First-principles data

W(110) (clean surface), reaction Hf(NMe2)4 → C8H23HfN4* + H* (by C-H scission; Hf(NMe2)4 = tetrakis(dimethylamido)hafnium) at a full inhibitor layer of butyl(dimethylamino)dimethylsilane (bound by SiMe2(nBu)(NMe2) → SiC8H20N* + ½ H2; 2.0 per nm²), slab cell with a surface area of 1.48 nm² by r²SCAN+rVV10 (remark: not checked against measurements; an unconfirmed saddle; the inhibitors move aside, over an unknown barrier) => ΔE‡ relative to the separated reactants 0.58 eV, activation barrier from the adsorbed state 1.50 eV, shift of the transition-state energy by the inhibitor, inhibited less uninhibited surface, each at its best site 4.20 eV
amorphous SiO$_2$ with 4.1×10¹⁴ OH/cm², reaction Ru(tmm)(CO)3 → Ru(tmm)(CO)2* + CO (Ru(tmm)(CO)3 = tricarbonyl(trimethylenemethane)ruthenium) at a full inhibitor layer of methanesulfonic acid (bound by MeSO3H + OH* → CH3SO3* + H2O; 3.4 per nm²), slab cell with a surface area of 1.45 nm² by ωB97M-V//r²SCAN+rVV10 (remark: not checked against measurements; from a constrained structure, not a true saddle; one patch of a glass that a learned potential made; the constraint may raise the top; the slab has a lower form) => ΔE‡ relative to the separated reactants 2.39 eV, activation barrier from the adsorbed state 3.12 eV, shift of the transition-state energy by the inhibitor, inhibited less uninhibited surface, each at its best site 1.56 eV
Ru(0001) (clean surface), reaction Ru(tmm)(CO)3 → Ru(tmm)(CO)2* + CO* (Ru(tmm)(CO)3 = tricarbonyl(trimethylenemethane)ruthenium) at a full inhibitor layer of (dimethylamino)trimethylsilane (bound by SiMe3(NMe2) → SiC5H14N* + ½ H2; 1.9 per nm²), slab cell with a surface area of 1.57 nm² by optB88-vdW//r²SCAN+rVV10 (remark: not checked against measurements; the inhibitors move aside, over an unknown barrier; the top may be a constrained point on the way into the layer) => ΔE‡ relative to the separated reactants 0.58 eV, shift of the transition-state energy by the inhibitor, inhibited less uninhibited surface, each at its best site 3.73 eV
a-Si$_3$N$_4$ surface bearing 4.3 NH$_2$ groups and 4.3 NH groups per nm², reaction N-H* + MoO2(acac)2 → N-MoO2(acac)* + Hacac (MoO2(acac)2 = bis(acetylacetonato)dioxomolybdenum) at a full inhibitor layer of acetic acid (bound by AcOH + NH2* → C2H3O2* + NH3; 4.3 per nm²), slab cell with a surface area of 1.16 nm² by rev-vdW-DF2//r²SCAN+rVV10 (remark: not checked against measurements; an unconfirmed saddle; its edge-sharing tetrahedra may be unusually reactive; one patch of a glass that a learned potential made; the slab has a lower form) => ΔE‡ relative to the separated reactants 1.21 eV, activation barrier from the adsorbed state 2.08 eV, shift of the transition-state energy by the inhibitor, inhibited less uninhibited surface, each at its best site 1.54 eV
amorphous Al$_2$O$_3$ with 7.2×10¹⁴ OH/cm², reaction [C6H6N]* + GaMe3 → Me* + [C6H6N]GaMe2 (GaMe3 = trimethylgallium) at a full inhibitor layer of aniline (bound by aniline + OH* → C6H6N* + H2O; 4.5 per nm²), slab cell with a surface area of 1.11 nm² by rev-vdW-DF2//r²SCAN+rVV10 (remark: not checked against measurements; from a constrained structure, not a true saddle; one patch of a glass that a learned potential made; the slab has a lower form) => ΔE‡ relative to the separated reactants 2.10 eV, activation barrier from the adsorbed state 2.45 eV